formula  space group  case  theory  remark  result
Ir(111) surface step *Ir(acac)2 + *H → *Ir(acac) + *Hacac  -  Hacac: acetylacetone (enol), acac: acetylacetonate  harmonic transition-state theory on r2SCAN+rVV10//rev-vdW-DF2  the same calculation in rev-vdW-DF2 missed its lab check on barriers; the saddle is only one stage's, and another may be higher; the barrier may be too low, as DFT didn't follow the whole path; DFT didn't follow the whole path  log10 of the forward reaction rate per site in s⁻¹ at unit coverages and 200 °C 0.8; log10 of the forward reaction rate per site in s⁻¹ at unit coverages and 300 °C 2.9; log10 of the forward reaction rate per site in s⁻¹ at unit coverages and 400 °C 4.4; log10 of the reverse rate constant in s⁻¹ at 300 °C, per site at unit coverages 3.1
vacuum-separated Hf$_{0.5}$Zr$_{0.5}$O$_2$ (100) slab containing 8 cation planes and constructed from the tetragonal structure (space group P42/nmc)  -  indexed on a 3.6 × 3.6 × 5.2 Å cell, Hf and Zr in alternate planes, at +3% biaxial strain, bare  HSE06 on r2SCAN+rVV10 geometries  not checked against measurements  energy of the corresponding bulk at the same strain with respect to unstrained monoclinic (P21/c) bulk 156.9 meV per cation
monoclinic HfO2  P21/c  F on O's site, threefold O site, charge -1  hybrid DFT (HSE06)  -  distance between F and its nearest Hf neighbour 2.11 angstrom; radial force constant of the shortest F–Hf pair 4.7 eV/Å²; F–Hf distance to the 2nd nearest Hf atom 2.16 angstrom; F–Hf stretching force constant for the 2nd nearest Hf atom 4.3 eV/Å²; d(F–Hf) for the 3rd nearest Hf atom 2.28 angstrom; F–Hf stretching force constant for the 3rd nearest Hf atom 0.8 eV/Å²
2H-Se$_2$W  -  substitutional Pt on the W site  r2SCAN+rVV10 with HSE06 band edges  a charge may not be stable  lowest stable charge state -2 e
HfO$_2$:Ca (Pca2₁, 3.12% cation-site substitution, 1.56% of O sites vacant for charge balance)  -  (111) film at 0% biaxial strain, one quasi-random Hf31CaO63 cell  r2SCAN+rVV10  -  Ca effective coordination number 5.9; average bond length l$_{av}$ of Ca 2.293 angstrom; Hf effective coordination number 6.7; average bond length l$_{av}$ of Hf 2.128 angstrom; O effective coordination number 3.4; average bond length l$_{av}$ of O 2.130 angstrom
reaction Ru(PhEt)(chd)* + O* → Ru(cyclo[C(CHCH3)CHCHCHCHCH])(chd)* + OH* on Ru(0001) precovered with 7.5 O per nm²  -  1.59 nm² cell, PhEt: ethylbenzene, chd: 1,3-cyclohexadiene  RPBE//rev-vdW-DF2  the clean surface's cell may differ in width  change in apparent activation energy relative to the clean surface, both measured from the gas phase 0.23 eV
clean (100) surface of silicon with p(2×2) ordering of buckled dimers  -  C atom (bonded to H, O and 2 C) of intact adsorbed iPrOH, coverage 0.85 per nm²  r2SCAN on r2SCAN+rVV10 geometries  less sure, as electrons probably drifted into a level that the hole pulls down  net Bader charge of the core-ionized carbon atom, core-hole charge included -0.67 e; core-hole-induced increase in the adsorbate's Bader electron count (overestimates CT) 0.25
the gas-phase dissociation ZrCl2Br → ZrClBr + Cl  -  -  B2GP-PLYP-D3(BJ)//ωB97X-D3(BJ)  not checked against measurements  BDE(0 K) 5.27 eV
beta-Ga$_2$O$_3$  C2/m  substitutional C on the O site, on the O site with 3 Ga neighbours at a mean 1.87 Å, net spin 0 μB at charge +2 and 1 μB at charge +1, in a metastable form at charge +2  HISS  one charge is never the lowest (negative U)  configuration-coordinate difference ΔQ between the q = +2 and q = +1 equilibrium geometries 3.30 amu^½ Å; max. atomic displacement, +2/+1 0.24 angstrom
gas-phase ion-pair dissociation e⁻ + FeF(CO)$_2$ → Fe(CO)$_2$⁺ + F⁻ + e⁻  -  -  CCSD(T)//ωB97X-D3(BJ)  not checked against measurements; a ground state's spin is unsure; spin-contaminated  E$_{th}$ (thermochemical, 0 K) 8.20 eV
amorphous ZrO2 on amorphous Al2O3  -  O atom (bonded to 1 Al at 1.86 Å and 2 Zr at 2.05 to 2.13 Å; 2.9 Å from the defect's centre; 1.6 Å into the amorphous ZrO2 from the interface) at an O vacancy (charge +1; spin moment 1 μB; 3.1 Å into the amorphous ZrO2 from the interface) in a stack  PBEsol ΔSCF on HSE06 geometries  atoms' shifts narrowly missed their lab check; one small model of the interface; the mean of any spin-split line; includes a wider rearrangement of the stack  XPS binding-energy shift of O 1s from the same atom's defect-free value 0.52 eV
amorphous InGaZnO$_4$ with a low mass density of 5.53 g cm⁻³  -  O atom (bonded to 2 In and 2 Ga at 1.90 to 2.26 Å), defect-free, quenched sample 8  r2SCAN with semicore states  such values missed their lab check; a learned potential made the glass  C_Q (e²qQ/h) of ¹⁷O 2.22 MHz
oxygen interstitial defect in a-In-Zn-O, In/Zn = 1/3  -  at a site where it rests at charge 0 as a peroxide ion, with O bonded to Zn at 1.94 Å, In at 2.17 Å, and O bonded to Zn at 1.98 Å, In at 2.24 Å, In at 2.63 Å  HSE06 (relaxed in HSE06)  a learned potential made the glass; not checked against measurements, and a related check on crystals missed; the RPA puts such levels lower in energy; one site in one model; includes a lasting rearrangement of the glass  transition level (0/2−) below E$_c$ 0.64 eV
gas-phase reaction [TiF4]2 → 2 TiF4  -  -  a collision-limit estimate on ωB97M-V//PBE0-D3(BJ)  not checked against measurements; at the collision or kT/h limit  log10(k∞,max/s⁻¹) at 200 °C 13.0; log10(k∞,max/s⁻¹) at 300 °C 13.1
dissociation of adsorbed Nb(CO) into adsorbed Nb and adsorbed CO on the Si-terminated NbSi$_2$(10-12) surface  -  -  rev-vdW-DF2  this method puts whole depositions too far uphill; the surface itself rearranges  energy of reaction with all species adsorbed separately 0.51 eV
interstitial H near the interface of HfO2/SiO2 on Si(110)  -  2.7 Å into the amorphous SiO2 from interface 3, the second interface of SiO2 with HfO2, bonded to 1 O at charge +1, bonded to 1 Hf at charge -1  hybrid DFT (HSE06)  one site in one model; one charge is only metastable; its depth differs with its charge; this method missed its lab check; includes rebonding  configuration-coordinate difference ΔQ between the 0 and -1 charge states 6.9 amu^½ Å
bare Mo(110) substrate  -  ordered monolayer of the alkyne C10H18 (R-C≡CH → RCC* + ½ H2, R = octyl), 4.09 molecules per nm², 2 per cell  rev-vdW-DF2  this kind of calculation missed its lab check  monolayer thickness (top atom of the uncoated surface to top atom of the molecules, excluding H) 9.6 angstrom
α-quartz O$_2$Si  -  H–Ga defect pair (H$_{i}$–Ga$_{Si}$), charge -1, spin 1/2, about C1 symmetry, nucleus: Ga with 3 O at 1.82 to 1.93 Å, part of the defect and with the most spin  r2SCAN on HSE06 geometries  this charge is never the stable one  ⁶⁹Ga nuclear quadrupole coupling eQV_zz/h 19.6 MHz; ∫(ρ↑ − ρ↓) dV over the atom's Voronoi cell 0.552 electrons
reaction Ni(EtCp)* → Ni* + (EtCp)* on Ni(111)  -  -  RPBE//rev-vdW-DF2  this method puts whole depositions too far uphill  energy of reaction with all species adsorbed separately 0.85 eV
shorted thin-film capacitor of wurtzite-structured GaN(0001) with O-terminated IrO$_2$(101) as top and bottom electrodes  -  8 cation planes thick, rutile IrO2 strained to fit the film, single domain, at the interface that the polarization points toward  r2SCAN+rVV10  not checked against measurements; the electrode is strained by up to 5.6%; an interface reacted  film–electrode spacing, measured from the outermost cations to the first electrode plane 1.72 angstrom; intralayer buckling of the electrode's 1st layer 0.11 angstrom; areal Bader charge density of the nearer half of the electrode -4.33 e/nm²; Bader atomic charge averaged over the film's outermost N atoms -1.59 e; maximum height of the film's N atoms above its outermost cation plane -0.50 angstrom
Al$_3$Ti  I4/mmm  missing Al atom, site of multiplicity 2 and symmetry 4/mmm, D022 structure  r2SCAN + dilute-defect thermodynamics  this method missed its lab check on diffusion in compounds; uses lower magnetic states in which it wasn't relaxed  effective defect formation energy E$_f$,eff from the local Arrhenius slope of concentration at 300 °C, stoichiometric compound 2.38 eV; apparent defect formation energy at 300 °C, 0.2 at.% excess Al 2.71 eV; apparent defect formation energy at 300 °C, 0.2 at.% excess Ti 2.04 eV
aqueous equilibrium [NbO(OH)4(H2O)]⁻ ⇌ [NbO2(OH)3]²⁻ + H2O + H⁺  -  -  LC-ωPBE-D3(BJ)/SMD//B3LYP-D4 with no outer waters and a literature proton hydration energy  the same calculation in ωB97M-V/SMD missed its lab check; the method's mean absolute error on like measurements is 4.1 log units  pK_a at 25 °C 16.8
a 7-layer stack of BN in Ab Bc Ca Ab Bc Ca Ab stacking  -  sites lettered from the bottom, anions in capitals  HSE06 on r2SCAN+rVV10 geometries  not checked against measurements  energy of the valence band top at K measured from the vacuum level above -5.923 eV; layer-resolved VBM weight (layer 1, numbered bottom to top) 100 %; layer-resolved VBM weight (layer 2, numbered bottom to top) 0.00 %; layer-resolved VBM weight (layer 3, numbered bottom to top) 0.00 %; layer-resolved VBM weight (layer 4, numbered bottom to top) 0.00 %; layer-resolved VBM weight (layer 5, numbered bottom to top) 0.00 %
the gas-phase reaction Al(CH3CH(CH2)CH3)2(iPr-amd) → Al(CH3CH(CH2)CH3)(iPr-amd) + CH3CH(CH2)CH3  -  iPr-amd: N,N'-diisopropylacetamidinate  RPBE//PBE0-D3(BJ)  not checked against measurements  reaction enthalpy at 298 K 270.4 kJ/mol